Calculated properties

## LaNi$_2$Al$_3$ in Cmcm, #63
r²SCAN results
net magnetization: 0.00 Bohr magnetons per atom

## KPb$_2$Cl$_5$ in I4/mcm, #140
r2SCAN+rVV10 results
net magnetization: 0.00 Bohr magnetons per atom

## Li$_3$CuO$_2$ in R$\bar{3}$m, #166
r²SCAN results
net magnetization: 0.00 Bohr magnetons per atom

## La2Mg3Cd in P63/mmc
r²SCAN results
net magnetization: 0.11 Bohr magnetons per atom

## ScNb$_2$B$_4$C in R$\bar{3}$m, #166
r²SCAN results
net magnetization: 0.00 Bohr magnetons per atom

## Ca$_2$Ni$_2$GaC in Immm, #71
r²SCAN results
net magnetization: 0.00 Bohr magnetons per atom

## CuTi$_3$O$_3$ in Pm$\bar{3}$m, #221
r²SCAN results
remark: the magnetic order is undecided
net magnetization: 0.06 Bohr magnetons per atom

## ScNb$_2$AlC$_2$ in P6$_3$/mmc, #194
r²SCAN results
net magnetization: 0.00 Bohr magnetons per atom